DFT results

According to harmonic transition-state theory on optB88-vdW//rev-vdW-DF2, the reaction CHCHCHCCHO* → CHCHCHCCO* + H* on Cu(111) (remark: the same calculation in rev-vdW-DF2 missed its lab check on barriers) has a log10 of the forward rate constant in s⁻¹ (200 °C) of 4.4, a log10 of the forward rate constant in s⁻¹ (300 °C) of 6.1, a log10 of the forward rate constant in s⁻¹ (400 °C) of 7.2 and a log10 of the backward rate constant in s⁻¹ (300 °C, per site at unit coverages) of 9.2. According to harmonic transition-state theory on optB88-vdW//rev-vdW-DF2, the reaction cyclo[CH(O)CHCH2CHCHCH]* → cyclo[CH(O)CHCHCHCHCH]* + H* on Ir(111) (remark: the same calculation in rev-vdW-DF2 missed its lab check on barriers) has a log10 of the forward rate constant in s⁻¹ (200 °C) of 7.0, a log10 of the forward rate constant in s⁻¹ (300 °C) of 8.2, a log10 of the forward rate constant in s⁻¹ (400 °C) of 9.0 and a log10 of the backward rate constant in s⁻¹ (300 °C, per site at unit coverages) of 5.0. At the harmonic transition-state theory on optB88-vdW//rev-vdW-DF2 level, the reaction NbH3Cp2* → NbH2Cp2* + H* on Si-terminated NbSi2(10-12) precovered with 4.9 I per nm² (in-plane cell area 2.05 nm²) (remark: the same calculation in rev-vdW-DF2 missed its lab check on clean surfaces' barriers; the surface itself rearranges; the barrier may be far too high, as the path may not begin at the reactant's lowest pose; the layer rearranges into a higher form than its reference, and a lower one may exist; may be too fast, as any rise to the separated fragments isn't counted) shows a log10 of the forward rate constant in s⁻¹ (200 °C) of -8.2, a log10 of the forward rate constant in s⁻¹ (300 °C) of -4.8 and a log10 of the forward rate constant in s⁻¹ (400 °C) of -2.4. At the harmonic transition-state theory on RPBE//rev-vdW-DF2 level, the reaction Ta(N(CH3)2)4(NH3)* → Ta(N(CH3)2)4* + NH3* on N-terminated ε-TaN(10-11) shows a log10 of the forward rate constant in s⁻¹ (200 °C) of 9.5, a log10 of the forward rate constant in s⁻¹ (300 °C) of 10.2, a log10 of the forward rate constant in s⁻¹ (400 °C) of 10.7 and a log10 of the backward rate constant in s⁻¹ (300 °C, per site at unit coverages) of -7.1. At the harmonic transition-state theory on r2SCAN+rVV10//rev-vdW-DF2 level, the reaction SiHCH3* → SiCH3* + H* on Si-terminated tetragonal MoSi2(112) (remark: the same calculation in rev-vdW-DF2 missed its lab check on barriers) shows a log10 of the forward rate constant in s⁻¹ (200 °C) of 6.2, a log10 of the forward rate constant in s⁻¹ (300 °C) of 7.4 and a log10 of the forward rate constant in s⁻¹ (400 °C) of 8.2. According to harmonic transition-state theory on RPBE//rev-vdW-DF2, the splitting of Al(CH$_3$)$_3$Cl* into Al(CH$_3$)$_2$Cl* and CH$_3$* on the Al$_3$Ta(110) surface with aluminum as the outermost layer (remark: an earlier saddle may be higher) has a log10 of the forward rate constant in s⁻¹ (200 °C) of 9.4, a log10 of the forward rate constant in s⁻¹ (300 °C) of 10.1, a log10 of the forward rate constant in s⁻¹ (400 °C) of 10.5 and a log10 of the backward rate constant in s⁻¹ (300 °C, per site at unit coverages) of 6.7. At the harmonic transition-state theory on rev-vdW-DF2 level, the surface reaction CH$_3$NCCH$_2$* + O* ⟶ CH$_3$NCCH* + OH* on the Ru(10-11) slab (remark: this method missed its lab check on barriers) shows a log10 of the forward rate constant in s⁻¹ (200 °C, per site at unit coverages) of -1.5, a log10 of the forward rate constant in s⁻¹ (300 °C, per site at unit coverages) of 1.1, a log10 of the forward rate constant in s⁻¹ (400 °C, per site at unit coverages) of 2.9 and a log10 of the backward rate constant in s⁻¹ (300 °C, per site at unit coverages) of 2.6. According to harmonic transition-state theory on optB88-vdW//rev-vdW-DF2, Si$_2$H$_6$* → 2 SiH$_3$* on Si-precovered Rh(111) (9.9 Si/nm²) (in-plane cell area 1.01 nm²) (remark: the same calculation in rev-vdW-DF2 missed its lab check on clean surfaces' barriers) has a log10 of the forward rate constant in s⁻¹ (200 °C) of 4.8, a log10 of the forward rate constant in s⁻¹ (300 °C) of 5.9, a log10 of the forward rate constant in s⁻¹ (400 °C) of 6.7, a log10 of the backward rate constant in s⁻¹ (300 °C, per site at unit coverages) of -4.0 and a log10 of the reaction probability per collision from the gas (300 °C) of -5.3. At the harmonic transition-state theory on rev-vdW-DF2 level, SiH$_2$CH$_2$CHCH$_2$* → CH$_2$CHCH$_2$* + SiH$_2$* on Ni/Si-terminated NiSi(111) (remark: this method missed its lab check on barriers) shows a log10 of the forward rate constant in s⁻¹ (200 °C) of 2.9, a log10 of the forward rate constant in s⁻¹ (300 °C) of 4.6, a log10 of the forward rate constant in s⁻¹ (400 °C) of 5.7 and a log10 of the backward rate constant in s⁻¹ (300 °C, per site at unit coverages) of 0.3. At the harmonic transition-state theory on rev-vdW-DF2 level, the reaction CH3CH2CH2* → CH3CHCH2* + H* on Al-terminated θ-CuAl2(001) (remark: this method missed its lab check on barriers) shows a log10 of the forward rate constant in s⁻¹ (200 °C) of 2.8, a log10 of the forward rate constant in s⁻¹ (300 °C) of 4.6, a log10 of the forward rate constant in s⁻¹ (400 °C) of 5.8 and a log10 of the backward rate constant in s⁻¹ (300 °C, per site at unit coverages) of 6.0. At the harmonic transition-state theory on RPBE//rev-vdW-DF2 level, the surface reaction SiHOH_ads → SiOH_ads + H_ads on single-crystal Mo(111) shows a log10 of the forward rate constant in s⁻¹ (200 °C) of 11.9, a log10 of the forward rate constant in s⁻¹ (300 °C) of 12.1, a log10 of the forward rate constant in s⁻¹ (400 °C) of 12.3 and a log10 of the backward rate constant in s⁻¹ (300 °C, per site at unit coverages) of 9.2. According to harmonic transition-state theory on optB88-vdW//rev-vdW-DF2, the reaction SiH3Br* → SiH2Br* + H* on Si-terminated C49-TiSi2(021) (axes a < c < b) (remark: the same calculation in rev-vdW-DF2 missed its lab check on barriers; the saddle has no imaginary mode on a rigid slab) has a log10 of the forward rate constant in s⁻¹ (200 °C) of 11.9, a log10 of the forward rate constant in s⁻¹ (300 °C) of 11.9, a log10 of the forward rate constant in s⁻¹ (400 °C) of 12.0, a log10 of the backward rate constant in s⁻¹ (300 °C, per site at unit coverages) of 3.1 and a log10 of the reaction probability per collision from the gas (300 °C) of -1.6.